1. GaN (P63mc), slip by 1/3[1-100] on (0001), in the glide set, with 10×10²⁰ free holes per cm³: HSE06 on r2SCAN geometries (remark: not checked against measurements) γus (normal relaxation only) 1734 mJ/m², GSFE at full slip (normal relaxation only) 70.5 mJ/m²
2. GaAs (F-43m), slip by 1/2[1-10] on the (111) plane, shuffle set, p = 2×10²⁰ cm⁻³: r2SCAN (remark: not checked against measurements) γus (normal and lateral relaxation) 1245 mJ/m², fractional slip displacement at the energy maximum, with lateral as well as normal relaxation 0.5
3. TiSi (Pnma), glide by [100] on the (010) slip plane, interplanar spacing at the slip plane 1.82 Å, lattice parameters b < c < a: r2SCAN (remark: not checked against measurements; this method probably overstates the magnetism) γus (normal relaxation only) 2349 mJ/m², normalized displacement at the GSFE curve maximum, with atoms relaxed only normal to the fault plane 0.28, τ_max (relaxed only along the normal) 24.64 GPa
4. TaP (I4₁md), glide by [1-10] on the (001) slip plane, interplanar spacing 1.90 Å at the slip plane: RPBE on r2SCAN geometries (remark: not checked against measurements) γus (normal relaxation only) 1722 mJ/m²
5. IrAl (Pm-3m), slip by 1/2[1-11] on the (110) plane, ε⊥ = +3% (tension positive), energies as enthalpies at the resulting constant normal stress: PBEsol on r2SCAN geometries (remark: not checked against measurements; the energy rises all the way to the end) γus (normal relaxation only) 950 mJ/m²
6. SiC (P6₃mc), slip by 1/3[-1100] on the (0001) plane, 4H structure, glide set rather than shuffle set, −2% in-plane biaxial strain (tension positive): PBEsol on r2SCAN geometries (remark: not checked against measurements) γus (normal relaxation only) 3301 mJ/m², GSFE at full slip (normal relaxation only) 20.7 mJ/m²
7. BN (F-43m), slip by 1/6[11-2] on the (111) plane, twinning GSFE path, glide set, starting from a crystal with an intrinsic stacking fault on the adjacent plane: r2SCAN (remark: not checked against measurements) unstable stacking energy measured from the perfect lattice, with relaxation only perpendicular to the slip plane 3660 mJ/m², normalized displacement at the GSFE curve maximum, with atoms relaxed only normal to the fault plane 0.5, τ_max (relaxed only along the normal) 77.07 GPa, GSFE at full slip relative to the perfect crystal, out-of-plane relaxation only 189 mJ/m²
8. ZnS (F-43m), slip by 1/2[1-10] on (111), in the shuffle set, with 10×10²⁰ free electrons per cm³: HSE06 on r2SCAN geometries (remark: not checked against measurements) γus (normal relaxation only) 805 mJ/m²
9. InAs (F-43m), slip by 1/6[11-2] on the (111) plane, glide set, ε∥ = +2% (biaxial, in the slip plane, tension positive): HSE06 on r2SCAN geometries (remark: not checked against measurements; the cell has little or no gap) γus (normal relaxation only) 976 mJ/m², GSFE at full slip (normal relaxation only) 36.1 mJ/m²
10. ScN (Fm-3m), slip by 1/2[1-10] on the (110) plane: PBEsol on r2SCAN geometries (remark: not checked against measurements) γus (normal relaxation only) 1622 mJ/m²
11. V (Im-3m), slip by 1/2[11-1] on (112): PBEsol on r2SCAN geometries (remark: not checked against measurements) γus (normal relaxation only) 856 mJ/m²
12. InP (F-43m), slip by 1/2[1-10] on the (111) plane, shuffle set, 2% biaxial compressive strain in the slip plane: HSE06 on r2SCAN geometries (remark: not checked against measurements) γus (normal relaxation only) 1004 mJ/m²
13. Ta (Im-3m), glide by [001] on the (110) slip plane: RPBE on r2SCAN geometries (remark: not checked against measurements) γus (normal relaxation only) 1590 mJ/m²
14. GaP (F-43m), slip by 1/2[1-10] on (111), in the shuffle set, with 2×10²⁰ free holes per cm³: r2SCAN (remark: not checked against measurements) γus (normal and lateral relaxation) 1463 mJ/m², fractional slip displacement at the energy maximum, with lateral as well as normal relaxation 0.5
15. Cu₃Pd (Pm-3m), slip by 1/6[11-2] on the (111) plane, interplanar spacing 2.12 Å at the slip plane: LDA on r2SCAN geometries (remark: not checked against measurements) γus (normal relaxation only) 206 mJ/m², GSFE at full slip (normal relaxation only) 138 mJ/m²
16. Hf (P63/mmc), slip by 1/3[-12-10] on (10-10): RPBE on r2SCAN geometries (remark: not checked against measurements) γus (normal relaxation only) 375 mJ/m²
17. RuAl (Pm-3m), slip by 1/2[1-11] on (110), under 3% tensile strain along the plane's normal, counting the work against that constant stress: r2SCAN (remark: not checked against measurements; this method probably overstates the magnetism) γus (normal and lateral relaxation) 800 mJ/m², fractional slip displacement at the energy maximum, with lateral as well as normal relaxation 0.42
18. Nb (Im-3m), slip by [001] on (110): LDA on r2SCAN geometries (remark: not checked against measurements) γus (normal relaxation only) 1479 mJ/m²
19. NiAl (Pm-3m), glide by [001] on the (110) slip plane, 2% biaxial compressive strain in the plane: PBEsol on r2SCAN geometries (remark: not checked against measurements) γus (normal relaxation only) 1267 mJ/m²
20. AlSb (F-43m), slip by 1/2[1-10] on the (111) plane, shuffle set, 2% biaxial compressive strain in the slip plane: PBEsol on r2SCAN geometries (remark: not checked against measurements) γus (normal relaxation only) 751 mJ/m²
21. Ru (Fm-3m), slip by 1/6[11-2] on (111), under 2% compressive biaxial strain in the plane: PBEsol on r2SCAN geometries (remark: not checked against measurements) γus (normal relaxation only) 644 mJ/m², GSFE at full slip (normal relaxation only) -432 mJ/m²
22. MoC (P-6m2), slip by [0001] on (01-10): PBEsol on r2SCAN geometries (remark: not checked against measurements) γus (normal relaxation only) 2494 mJ/m²
23. CdS (F-43m), slip by 1/2[1-10] on the (111) plane, glide-type plane, not shuffle: r2SCAN (remark: not checked against measurements) γus (normal and lateral relaxation) 613 mJ/m², fractional slip displacement at the energy maximum, with lateral as well as normal relaxation 0.25
24. CoSi₂ (Fm-3m), slip by 1/2[110] on the (001) plane, interplanar spacing 1.33 Å at the slip plane: LDA on r2SCAN geometries (remark: not checked against measurements) γus (normal relaxation only) 3192 mJ/m²